Relaxed structures from a DFT study of interstitial In near the interface of amorphous Al2O3 on amorphous InGa3Zn2O8

They can include metastable forms and reference structures, such as a clean host or a free molecule. Learned potentials proposed many of the starting structures, and made any amorphous part.

A periodic cell (Al52Ga30In11O158Zn20, charge +3), relaxed in r2SCAN:
271
Lattice="11 0 0 0 11 0 0 0 25.3497" pbc="T T T"
Ga 8.338 3.821 0.225
O 7.776 9.36 0.19
O 0.259 9.974 0.252
In 2.466 3.906 0.454
Zn 7.228 0.251 0.566
Zn 3.605 0.706 0.657
Ga 9.545 9.229 0.818
Ga 5.536 5.171 0.965
O 3.705 5.549 1.076
O 6.199 7.149 1.083
Ga 3.14 7.32 1.055
O 5.744 3.199 1.207
O 8.915 5.457 1.16
In 10.915 6.19 1.222
O 1.358 7.778 1.264
O 2.982 2.301 1.672
O 3.238 10.124 1.702
O 0.305 0.989 1.789
Zn 10.77 2.875 1.835
O 8.835 3.009 1.819
Zn 8.018 6.929 1.921
Zn 1.363 9.904 1.907
O 8.918 10.568 2.118
O 6.208 0.424 2.221
O 9.753 7.875 2.215
O 0.769 4.479 2.329
Ga 6.071 2.18 2.658
O 3.895 7.803 2.716
O 5.957 5.38 2.845
Ga 5.594 7.213 3.123
Ga 10.207 0.363 3.187
Zn 8.279 4.252 3.233
Ga 2.821 2.001 3.442
Ga 3.834 9.889 3.404
O 7.284 7.995 3.46
In 7.25 10.111 3.454
O 0.304 9.803 3.632
O 4.629 2.522 3.885
O 0.801 6.726 3.942
Ga 10.562 8.069 3.875
O 7.261 2.645 3.995
Zn 4.725 4.564 4.029
O 2.814 0.327 4.112
Ga 1.241 4.791 4.082
O 10.075 1.85 4.297
Zn 2.67 7.15 4.283
O 5.381 9.799 4.372
O 1.803 2.954 4.589
O 3.053 5.278 4.7
O 8.357 5.464 4.701
O 8.692 10.749 4.873
O 2.938 8.886 4.999
Ga 8.325 1.608 5.116
O 5.279 7.222 5.073
Zn 1.575 10.315 5.102
In 7.608 7.327 5.499
O 9.684 8.009 5.519
Ga 5.409 2.402 5.601
O 5.762 4.212 5.753
O 0.521 4.642 5.821
Zn 10.753 2.834 5.863
Ga 4.584 8.811 5.908
O 6.644 1.117 6.029
In 2.458 3.837 6.527
Zn 4.904 5.924 6.476
O 8.831 2.681 6.59
In 7.771 4.579 6.566
Zn 10.767 6.249 6.611
In 9.334 9.798 6.709
O 0.588 10.235 6.722
O 3.966 2.315 6.775
O 7.258 9.14 6.945
O 4.58 10.328 7.006
O 6.7 6.413 7.188
Ga 6.367 10.734 7.247
O 1.412 7.013 7.311
O 0.96 2.451 7.477
O 9.315 5.557 7.541
O 4.308 7.901 7.733
Zn 1.486 0.599 7.77
O 3.73 5.048 7.773
Ga 0.912 8.662 7.809
O 8.877 0.201 8.206
Ga 4.431 1.715 8.439
O 10.159 8.712 8.39
O 6.872 3.907 8.478
In 8 2.128 8.573
O 6.128 0.99 8.668
Zn 2.885 6.711 8.657
Ga 3.922 9.634 8.692
In 6.288 7.664 8.845
O 3.131 0.534 8.858
Ga 5.217 4.553 8.965
O 2.11 9.273 8.992
Ga 0.342 2.748 9.246
Zn 9.166 5.229 9.378
O 9.594 3.251 9.565
O 5.584 9.531 9.61
O 0.269 0.862 9.707
O 4.46 3.041 9.724
O 1.65 3.915 9.819
O 5.114 6.111 9.905
O 7.994 7.072 9.915
Ga 9.59 10.993 9.935
Ga 9.636 7.912 9.954
O 10.487 6.354 10.326
Zn 1.926 10.959 10.369
Zn 6.27 0.138 10.59
O 8.173 1.064 10.599
O 2.513 6.868 10.681
Ga 3.046 3.213 10.88
O 9.807 9.478 10.999
In 0.995 5.375 11.29
O 3.095 9.787 11.315
O 2.405 1.633 11.507
Ga 4.314 6.4 11.65
In 9.184 2.635 11.746
Zn 7.72 6.319 11.773
O 5.306 1.017 12.023
O 3.491 4.629 11.996
Ga 2.263 8.329 11.962
O 0.02 3.578 12.059
O 8.174 4.487 12.086
O 5.974 7.052 12.257
Zn 3.699 0.135 12.582
O 10.268 1.027 12.777
Ga 1.054 1.455 12.813
O 8.44 7.865 12.917
O 0.635 8.293 12.942
Ga 9.845 9.074 12.88
O 3.47 7.447 13.047
O 0.801 5.63 13.344
Ga 6.178 1.88 13.37
Ga 6.671 8.288 13.495
O 1.958 10.965 13.487
O 8.026 2.135 13.603
O 5.982 3.697 13.601
O 6.544 10.084 13.74
Al 7.82 4.117 13.805
Zn 4.114 4.178 13.756
Al 0.194 4.062 13.869
O 1.381 2.739 14.015
Al 0.764 7.077 14.292
O 9.733 10.022 14.444
Ga 9.44 0.938 14.584
O 9.539 4.049 14.552
O 7.494 5.637 14.747
Al 3.764 7.519 14.866
O 4.211 5.718 15.021
O 5.513 1.39 15.081
O 5.783 7.635 15.066
O 3.423 9.33 15.099
Al 2.042 10.467 15.154
O 2.112 6.859 15.348
O 10.348 7.299 15.276
Al 6.476 10.875 15.291
O 3.31 3.449 15.495
Al 5.889 5.811 15.618
Al 8.792 6.507 15.689
Al 1.526 2.519 15.802
O 0.843 4.3 15.81
O 8.07 0.395 15.891
O 10.558 1.918 15.85
Al 2.548 5.152 15.86
O 2.338 0.957 16.034
Al 9.989 9 15.964
O 0.724 9.649 16.04
Al 4.819 2.722 16.149
O 8.306 8.225 16.078
Al 9.856 3.587 16.357
O 5.869 4.141 16.449
O 5.787 9.834 16.508
Al 6.638 8.241 16.717
Al 4.123 9.387 16.742
O 8.163 2.896 16.943
O 9.044 5.208 16.905
O 4.126 7.668 17.014
O 6.733 6.399 17.167
Al 7.377 4.443 17.354
Al 8.052 1.236 17.46
O 2.658 5.31 17.609
O 4.392 1.977 17.651
O 1.634 2.595 17.75
O 2.979 10.217 17.669
Al 1.221 9.639 17.773
Al 2.769 1.051 17.904
Al 2.955 6.988 18.149
O 10.273 9.137 18.093
O 10.411 3.496 18.175
O 1.496 7.978 18.248
O 6.62 0.672 18.334
Al 1.305 4.348 18.375
O 6.939 8.584 18.444
O 9.446 0.828 18.473
Al 0.009 1.826 18.52
O 0.999 0.237 18.569
O 0.231 5.745 18.621
Al 9.56 5.079 18.938
Al 7.346 6.88 18.91
Al 10.847 7.461 18.949
O 7.59 4.812 19.08
O 9.092 6.888 19.064
Al 5.213 1.622 19.209
Al 6.476 10.12 19.344
Al 9.532 10.258 19.34
O 3.484 0.987 19.668
O 4.857 9.391 19.721
O 3.57 6.824 19.783
O 2.016 4.259 20.093
O 6.09 6.517 20.124
O 0.571 1.929 20.229
O 5.989 2.998 20.156
O 8.03 10.075 20.239
Al 1.091 0.178 20.457
Al 6.263 4.772 20.528
O 5.803 0.534 20.637
O 2.23 9.77 20.623
O 9.868 4.72 20.668
O 0.262 7.542 20.677
Al 5.005 7.871 20.688
Al 3.892 10.547 20.677
Al 3.035 5.541 20.849
O 10.538 10.356 20.752
Al 1.391 3.046 21.253
Al 6.633 1.901 21.48
O 4.484 4.755 21.544
Al 0.126 5.855 21.496
Al 1.805 8.172 21.536
O 6.293 8.604 21.794
O 1.857 6.266 21.93
Al 7.682 9.597 21.912
O 8.313 2.386 21.984
O 3.675 8.114 21.953
O 7.271 4.924 22.055
O 2.785 2.475 22.249
Al 8.973 4.244 22.151
O 1.091 0.449 22.261
O 0.477 3.959 22.414
O 3.996 10.946 22.508
Al 10.712 10.231 22.567
Al 4.198 3.43 22.689
O 9.195 9.103 22.708
O 9.904 6.037 22.766
O 7.194 0.113 22.904
O 5.688 2.486 22.871
Al 2.557 0.858 23.038
O 0.894 8.876 23.033
Al 8.516 1.391 23.466
Al 6.693 5.788 23.487
Al 9.375 7.507 23.488
Al 5.463 10.823 23.522
Al 4.231 8.013 23.579
O 10.029 0.533 23.873
O 5.27 6.67 23.947
O 9.307 3.81 23.962
O 7.752 7.098 24.028
Al 0.071 4.027 24.087
O 5.357 9.23 24.301
O 4.083 3.521 24.454
O 2.138 0.66 24.706
O 2.869 8.049 24.704
Al 5.754 2.646 24.765
O 6.681 4.564 24.831
Al 1.055 8.457 24.779
O 5.246 0.877 24.944
O 7.601 1.97 24.899
Al 6.593 8.11 24.944
O 0.977 5.23 25.007
O 10.321 7.759 24.968
Al 0.415 0.846 25.225
O 0.484 2.682 25.181

A periodic cell (Al52Ga30In11O158Zn20, charge +4, net moment 1 μB), relaxed in r2SCAN:
271
Lattice="11 0 0 0 11 0 0 0 25.3497" pbc="T T T"
Ga 8.404 3.775 0.146
O 7.871 9.398 0.203
O 0.261 9.897 0.215
In 2.569 3.953 0.417
Zn 7.63 0.384 0.727
Zn 3.585 0.743 0.661
Ga 9.587 9.085 0.877
Ga 5.615 5.206 0.977
O 5.96 7.154 0.993
O 3.749 5.523 1.145
Ga 3.224 7.316 1.07
O 5.779 3.213 1.203
O 8.939 5.312 1.2
In 10.918 6.146 1.189
O 1.405 7.722 1.238
O 9.117 2.673 1.476
O 3.266 10.107 1.636
O 0.424 0.918 1.725
O 2.974 2.345 1.688
Zn 0.089 2.828 1.651
Zn 1.39 9.904 1.858
O 9.018 10.536 2.076
O 6.419 0.504 2.246
O 9.831 7.768 2.279
O 0.775 4.495 2.357
Ga 6.109 2.231 2.677
Zn 8.293 6.433 2.708
O 3.917 7.827 2.759
O 6.03 5.439 2.879
Zn 8.94 3.722 3.028
Ga 5.665 7.278 3.04
Ga 10.268 0.399 3.123
Ga 3.824 9.899 3.339
O 7.305 7.97 3.355
In 7.336 10.008 3.413
Ga 2.873 2.074 3.473
O 0.352 9.836 3.586
O 4.691 2.612 3.925
O 7.374 2.761 3.949
Ga 10.664 8.084 3.904
Zn 4.767 4.67 4.035
O 0.934 6.76 4.048
O 2.862 0.378 4.066
Ga 1.24 4.85 4.114
O 10.068 1.964 4.157
O 8.99 5.246 4.157
O 5.415 9.917 4.255
Zn 2.818 7.17 4.386
O 1.783 2.973 4.619
O 8.775 10.84 4.74
O 3.084 5.246 4.76
O 2.99 8.976 4.999
Ga 8.322 1.622 5.071
Zn 1.614 10.365 5.061
O 5.177 7.281 5.178
Ga 5.455 2.491 5.647
O 9.875 8.048 5.568
Ga 4.739 8.983 5.73
Zn 10.895 2.777 5.755
O 5.903 4.325 5.81
In 7.96 4.641 5.81
O 0.496 4.669 5.878
O 6.671 1.164 6.031
Zn 10.739 6.386 6.375
O 8.867 2.805 6.464
Zn 4.834 6.043 6.54
In 9.413 9.927 6.53
In 2.468 3.908 6.564
O 0.531 10.281 6.606
O 4.024 2.414 6.793
O 7.337 9.353 6.782
O 4.65 10.168 7.112
O 8.971 5.816 7.269
O 1.294 7.017 7.404
Ga 6.361 10.808 7.362
O 1.016 2.408 7.452
In 7.796 7.499 7.511
Zn 1.524 0.536 7.8
O 3.678 5.125 7.803
Ga 0.818 8.694 7.77
O 6.095 6.416 7.987
O 8.936 0.295 8.129
O 10.009 8.613 8.296
In 8.051 2.247 8.438
Ga 4.468 1.905 8.505
O 6.178 1.182 8.635
O 3.948 8.011 8.652
O 7.075 4.065 8.826
Zn 2.66 6.601 8.828
O 1.796 9.761 8.824
O 3.228 0.683 8.943
Ga 3.785 9.806 8.897
Ga 5.36 4.818 8.95
Ga 0.372 2.796 9.18
Zn 8.738 5.082 9.169
O 9.643 3.326 9.465
O 7.763 7.784 9.618
O 4.48 3.264 9.713
O 0.211 1.012 9.813
O 1.573 4.042 9.835
In 5.694 7.787 9.841
O 5.538 9.864 9.769
Ga 9.59 0.077 9.872
Ga 9.531 8.04 9.989
O 4.761 5.954 10.29
Zn 1.842 0.1 10.412
O 9.744 6.26 10.465
Zn 6.33 0.369 10.629
O 8.192 1.127 10.567
O 1.741 6.978 10.595
Ga 3.033 3.376 10.845
O 9.919 9.579 10.97
In 0.547 5.395 11.225
O 2.994 9.759 11.204
O 2.405 1.76 11.485
In 9.151 2.613 11.733
Zn 8.095 6.315 11.931
Ga 2.182 8.259 11.862
O 5.26 1.096 12.065
O 10.967 3.539 12.097
Ga 4.485 6.149 12.078
O 8.154 4.445 12.152
O 3.406 4.587 12.197
O 6.151 7.128 12.156
Zn 3.66 0.141 12.46
O 10.268 1.032 12.819
Ga 1.044 1.553 12.776
O 8.551 7.965 12.883
Ga 9.946 9.229 12.863
O 3.501 7.454 12.955
O 0.661 8.383 13.025
O 0.527 5.692 13.311
O 1.952 0.032 13.424
Ga 6.154 1.885 13.418
Ga 6.78 8.339 13.511
O 8.002 2.117 13.628
O 5.955 3.711 13.661
O 6.597 10.122 13.748
Zn 4.024 3.945 13.85
Al 0.154 4.081 13.907
Al 7.81 4.067 13.858
O 1.383 2.788 14.037
Al 0.693 7.101 14.298
O 9.718 10.054 14.473
Ga 9.44 0.959 14.61
O 9.513 3.993 14.604
O 7.516 5.64 14.739
Al 3.75 7.514 14.82
O 4.217 5.696 14.947
O 5.789 7.622 14.998
O 3.395 9.324 15.037
O 5.522 1.39 15.133
Al 2.015 10.473 15.075
O 2.105 6.817 15.252
Al 6.5 10.882 15.314
O 10.343 7.3 15.374
O 3.297 3.424 15.581
Al 5.888 5.791 15.579
Al 8.774 6.512 15.741
Al 1.498 2.493 15.819
O 0.831 4.31 15.834
Al 2.536 5.146 15.84
O 8.084 0.396 15.928
O 10.57 1.911 15.892
O 2.324 0.929 16.017
O 8.271 8.242 16.045
Al 9.968 9.016 15.974
O 0.724 9.646 16.01
Al 4.831 2.708 16.198
Al 9.843 3.57 16.389
O 5.862 4.143 16.462
O 5.774 9.813 16.484
Al 6.617 8.228 16.707
Al 4.104 9.391 16.674
O 9.046 5.201 16.936
O 4.103 7.661 16.926
O 8.156 2.888 16.974
O 6.742 6.391 17.138
Al 7.369 4.437 17.364
Al 8.046 1.226 17.494
O 2.626 5.327 17.584
O 4.379 1.947 17.668
O 1.624 2.564 17.746
Al 1.23 9.634 17.73
O 2.984 10.188 17.656
Al 2.763 1.019 17.899
Al 2.956 7.001 18.099
O 10.248 9.117 18.058
O 10.421 3.489 18.193
O 1.471 7.96 18.212
O 6.613 0.635 18.334
Al 1.291 4.323 18.341
O 6.944 8.555 18.434
O 9.45 0.821 18.495
Al 0.013 1.804 18.526
O 0.997 0.208 18.561
O 0.23 5.719 18.721
Al 7.337 6.856 18.916
Al 10.826 7.443 18.865
Al 9.54 5.037 18.977
O 7.595 4.801 19.083
O 9.097 6.872 19.098
Al 5.202 1.583 19.208
Al 6.474 10.078 19.348
Al 9.534 10.242 19.336
O 3.458 0.959 19.671
O 3.587 6.821 19.713
O 4.85 9.352 19.695
O 2.044 4.194 20.023
O 6.005 2.944 20.133
O 6.062 6.463 20.088
O 0.569 1.89 20.241
O 8.038 10.068 20.238
Al 1.118 0.14 20.45
Al 6.219 4.726 20.522
O 5.764 0.48 20.618
O 2.268 9.747 20.61
O 9.822 4.614 20.703
Al 3.049 5.5 20.706
O 0.261 7.54 20.672
Al 5.011 7.835 20.666
O 10.585 10.245 20.726
Al 3.944 10.534 20.681
Al 1.465 2.996 21.217
O 4.436 4.678 21.437
Al 6.599 1.828 21.476
Al 0.07 5.69 21.543
Al 1.89 8.244 21.578
O 1.781 6.334 21.677
O 6.324 8.533 21.712
O 8.29 2.295 21.942
O 3.692 8.065 21.95
Al 7.68 9.542 21.905
O 7.233 4.875 22.038
Al 8.851 4.097 22.118
O 2.818 2.41 22.236
O 1.111 0.393 22.25
O 0.651 4.045 22.364
O 4.03 10.877 22.513
Al 10.721 10.177 22.568
Al 4.212 3.412 22.669
O 9.204 9.052 22.688
O 5.698 2.479 22.847
O 9.895 6.051 22.764
O 7.168 0.054 22.876
Al 2.592 0.792 23.034
O 0.919 8.829 23.03
Al 8.494 1.292 23.426
Al 6.67 5.756 23.484
Al 9.33 7.475 23.524
Al 4.291 7.881 23.573
Al 5.464 10.753 23.599
O 5.106 6.381 23.714
O 10.027 0.472 23.826
O 9.372 3.739 23.856
Al 0.132 3.962 24.024
O 7.682 7.103 24.044
O 5.429 9.106 24.267
O 4.109 3.502 24.427
O 2.161 0.54 24.683
O 2.912 7.979 24.681
O 7.593 1.932 24.826
Al 5.763 2.608 24.761
O 6.745 4.532 24.817
Al 1.097 8.395 24.79
O 5.187 0.878 24.927
O 0.593 2.59 25.037
O 0.992 5.164 24.985
O 10.332 7.684 24.974
Al 6.699 8.168 25.1
Al 0.441 0.753 25.163

A periodic cell (Al52Ga30In11O158Zn20, net moment 1 μB), relaxed in r2SCAN:
271
Lattice="11 0 0 0 11 0 0 0 25.3497" pbc="T T T"
Ga 8.389 3.856 0.145
O 7.87 9.378 0.197
O 0.292 9.874 0.246
In 2.56 3.933 0.43
Zn 7.608 0.356 0.726
Zn 3.604 0.665 0.695
O 5.629 7.198 0.71
Ga 9.594 9.082 0.889
Ga 5.589 5.264 1.001
Ga 3.466 7.354 1.036
O 8.954 5.414 1.075
O 5.796 3.238 1.204
O 3.724 5.479 1.184
In 10.986 6.168 1.224
O 1.53 7.708 1.199
O 9.136 2.718 1.408
Zn 0.088 2.818 1.639
O 0.418 0.921 1.742
O 2.996 2.295 1.671
O 3.312 10.063 1.721
Zn 1.44 9.716 1.884
O 9.001 10.544 2.074
O 6.342 0.427 2.234
O 0.849 4.461 2.296
O 9.874 7.785 2.287
Ga 6.089 2.18 2.636
Zn 8.294 6.402 2.658
O 3.955 7.799 2.84
O 6.038 5.572 2.863
Zn 8.979 3.628 3.04
Ga 10.274 0.374 3.137
O 7.302 7.99 3.163
Ga 3.873 9.836 3.446
Ga 2.86 2.029 3.458
Ga 5.648 7.348 3.49
In 7.311 10.021 3.482
O 0.377 9.819 3.586
O 7.394 2.7 3.827
O 4.679 2.583 3.872
Zn 4.773 4.629 3.934
O 0.952 6.734 3.903
Ga 10.683 8.056 3.942
O 9.139 5.218 4
O 2.938 0.353 4.12
O 10.076 1.984 4.137
Ga 1.255 4.83 4.066
Zn 2.784 7.148 4.38
O 5.438 9.66 4.376
O 1.77 2.947 4.587
O 3.095 5.222 4.698
O 8.804 10.859 4.741
Ga 8.334 1.677 5.061
O 2.945 8.931 5.093
Zn 1.617 10.386 5.067
O 5.137 7.23 5.321
Ga 5.429 2.498 5.607
O 5.906 4.284 5.671
In 8.041 4.92 5.749
O 10.022 8.064 5.653
Zn 10.83 2.849 5.778
O 0.53 4.712 5.826
O 6.677 1.199 5.931
Ga 4.56 8.853 6.077
O 8.818 2.942 6.404
In 2.449 3.912 6.544
Zn 4.917 5.795 6.532
Zn 10.822 6.36 6.57
In 9.393 9.916 6.572
O 0.555 10.376 6.624
O 4.022 2.449 6.784
O 7.327 9.354 6.804
O 4.646 10.461 7.019
In 7.703 7.257 7.095
Ga 6.432 10.885 7.251
O 0.968 2.481 7.445
O 1.37 7.122 7.444
O 9.295 5.83 7.61
Zn 1.539 0.627 7.794
O 3.624 5.103 7.821
Ga 0.877 8.803 7.757
O 8.875 0.406 8.033
O 4.111 8.164 8.005
O 6.055 6.274 8.062
In 8.043 2.343 8.42
Ga 4.488 1.972 8.498
O 10.181 9.028 8.503
O 6.182 1.206 8.61
Ga 3.852 9.94 8.711
Zn 2.795 6.715 8.768
O 1.977 9.756 8.803
O 3.203 0.807 8.965
O 7.044 4.061 9.103
Ga 5.322 4.839 9.07
Ga 0.346 2.79 9.197
Zn 8.71 5.108 9.28
O 7.784 7.847 9.275
O 9.629 3.302 9.548
In 5.751 7.836 9.538
O 0.221 0.95 9.736
Ga 9.59 10.972 9.744
O 4.463 3.293 9.773
O 5.388 9.85 9.821
O 1.543 4.03 9.881
Ga 9.463 8.051 9.904
O 4.536 6.218 10.181
Zn 1.858 0.082 10.392
Zn 6.345 0.366 10.574
O 8.213 1.041 10.552
O 9.673 6.346 10.615
O 1.764 7.015 10.583
Ga 2.99 3.372 10.882
O 9.769 9.542 11.036
In 0.521 5.436 11.208
O 2.921 9.769 11.296
O 2.399 1.746 11.534
In 9.145 2.558 11.707
Ga 2.129 8.265 11.905
Ga 4.453 6.256 12.012
Zn 8.106 6.265 12.015
O 5.283 1.054 12.07
O 10.929 3.567 12.103
O 8.139 4.385 12.2
O 3.49 4.621 12.175
O 6.165 7.056 12.176
Zn 3.668 0.123 12.476
Ga 1.058 1.5 12.825
O 10.279 1.032 12.863
Ga 9.882 9.185 12.881
O 3.477 7.476 13.005
O 8.52 7.893 13.027
O 0.622 8.365 13.074
O 0.565 5.679 13.329
Ga 6.158 1.829 13.442
O 1.981 0.026 13.507
Ga 6.742 8.292 13.531
O 8.005 2.065 13.673
O 5.964 3.647 13.741
Zn 4.054 3.984 13.848
O 6.567 10.077 13.791
Al 7.81 4.013 13.896
Al 0.137 4.065 13.877
O 1.363 2.781 14.053
Al 0.687 7.081 14.332
O 9.706 10.027 14.502
Ga 9.438 0.932 14.631
O 9.519 3.976 14.63
O 7.504 5.598 14.778
Al 3.742 7.502 14.859
O 4.204 5.685 15.001
O 5.774 7.593 15.04
O 3.399 9.3 15.114
Al 2.032 10.461 15.148
O 5.512 1.346 15.167
O 2.097 6.808 15.295
O 10.337 7.276 15.409
Al 6.49 10.843 15.351
O 3.3 3.408 15.577
Al 5.879 5.768 15.618
Al 1.495 2.497 15.836
Al 8.763 6.495 15.765
O 10.57 1.894 15.922
O 0.839 4.296 15.87
Al 2.537 5.13 15.867
O 8.076 0.36 15.959
Al 9.967 8.996 16.007
O 0.716 9.641 16.05
O 2.321 0.939 16.059
O 8.269 8.22 16.101
Al 4.821 2.682 16.213
Al 9.842 3.552 16.407
O 5.844 4.12 16.505
O 5.768 9.779 16.525
Al 6.613 8.201 16.755
Al 4.103 9.358 16.758
O 9.023 5.17 16.945
O 8.14 2.859 16.98
O 4.107 7.632 17
O 6.73 6.369 17.166
Al 7.362 4.408 17.388
Al 8.029 1.201 17.517
O 2.655 5.298 17.61
O 4.377 1.936 17.7
O 2.958 10.193 17.674
O 1.625 2.573 17.778
Al 1.211 9.623 17.779
Al 2.754 1.021 17.934
O 10.261 9.122 18.098
O 10.401 3.472 18.205
Al 2.939 6.97 18.151
O 1.481 7.956 18.238
O 6.601 0.596 18.349
Al 1.283 4.337 18.353
O 9.446 0.825 18.504
Al 0.007 1.807 18.54
O 6.924 8.525 18.481
O 0.98 0.217 18.58
O 0.209 5.731 18.578
Al 9.555 5.059 18.955
Al 7.333 6.829 18.95
Al 10.84 7.431 18.961
O 7.593 4.781 19.099
O 9.082 6.865 19.081
Al 5.208 1.538 19.24
Al 6.459 10.041 19.419
Al 9.55 10.254 19.354
O 4.793 9.342 19.636
O 3.459 0.928 19.699
O 3.548 6.796 19.776
O 6.051 2.891 20.136
O 1.988 4.245 20.064
O 6.038 6.428 20.095
O 8.059 10.093 20.232
O 0.567 1.902 20.251
Al 1.09 0.155 20.48
Al 6.223 4.684 20.533
O 5.785 0.44 20.636
Al 4.994 7.827 20.635
O 2.185 9.73 20.586
O 9.886 4.69 20.671
O 0.274 7.483 20.68
Al 3.866 10.45 20.693
Al 3.036 5.494 20.826
O 10.544 10.321 20.773
Al 1.421 3.025 21.24
O 4.458 4.588 21.383
Al 6.66 1.787 21.491
Al 1.819 8.146 21.534
Al 0.145 5.811 21.552
O 6.356 8.601 21.564
O 8.338 2.334 21.935
O 1.903 6.258 21.932
O 3.687 8.216 21.882
Al 7.709 9.579 21.899
O 7.273 4.871 22.025
Al 8.951 4.194 22.117
O 1.108 0.401 22.277
O 2.785 2.433 22.254
O 0.554 4.004 22.38
O 4.012 10.922 22.494
Al 10.725 10.17 22.593
Al 4.22 3.383 22.661
O 9.198 9.049 22.716
O 7.199 0.115 22.842
O 5.706 2.445 22.842
O 9.862 6.01 22.77
O 0.918 8.82 23.034
Al 2.581 0.812 23.054
Al 6.656 5.768 23.436
O 5.087 6.399 23.39
Al 8.557 1.395 23.454
Al 9.334 7.46 23.542
Al 4.294 7.915 23.485
Al 5.472 10.824 23.542
O 10.037 0.475 23.868
O 9.363 3.681 23.872
O 7.658 7.117 24.023
Al 0.126 3.935 24.05
O 5.471 9.151 24.127
O 4.114 3.501 24.416
O 2.184 0.5 24.703
O 2.98 8.008 24.651
O 7.569 1.933 24.841
Al 5.761 2.619 24.77
O 6.709 4.579 24.804
Al 1.153 8.374 24.781
O 5.179 0.88 24.924
O 0.638 2.562 25.032
O 0.98 5.149 24.985
O 10.358 7.681 24.975
Al 6.663 8.206 25.05
Al 0.47 0.723 25.211
